Simulation summary

Within r2SCAN+rVV10, the reaction Sn(OCH3)4* → Sn vacancy + Sn(OCH3)4(g) at a top Sn atom (originally bonded to 6 F) on (001) SnF₄ (surface area of 1.65 nm² per cell) (remark: not checked against measurements; a state may be metastable) is found to have a desorption energy (E_des) of the etch product of 4.76 eV.

Within r2SCAN+rVV10, the reaction Al(CO)2* + 3 F* → Al vacancy + AlF3(CO)2(g) at a top Al atom (originally bonded to 5 F) on α-AlF3(11-20) (1.39 nm² cell) (remark: not checked against measurements; a state may be metastable) is found to have a desorption energy (E_des) of the etch product of 3.95 eV.

The reaction Al(SCH3)3* → Al vacancy + Al(SCH3)3(g) at a top Al atom (originally bonded to 3 F and 3 O) on α-Al₂O₃(0001) slab with a fluorinated surface holding 10.2 F per nm² (with surface reconstruction, 1.37 nm² surface cell) was studied in rev-vdW-DF2//r2SCAN+rVV10 (remark: not checked against measurements; a state may be metastable; the surface has many rebuilt forms, and lower ones may exist), where its desorption energy (E_des) of the etch product equals 5.18 eV.